{"compound": "Ti4MoC2N3", "space_group": "R3m, No. 160", "method": "PBEsol", "volume [Å³ per atom]": 9.6}
{"compound": "Ta3SbO10", "space_group": "Pmm2, No. 25", "method": "PBEsol", "energy of formation [eV per atom]": -2.50}